Simulation summary

| Compound | Symmetry | Method | Heat of formation [eV/atom] |
|---|---|---|---|
| orthorhombic TaRu5 | Cmmm, No. 65 | HSE | -0.14 |